Simulation summary

We ran r²SCAN on Vac_O^0 (next to 3 Mg and 1 Zn) in ordered Mg0.5Zn0.5O (P-421m, #113) (32-site supercell, all Δμ = 0 relative to the elemental phases) and found that its defect formation enthalpy ΔH_f is 5.8 eV.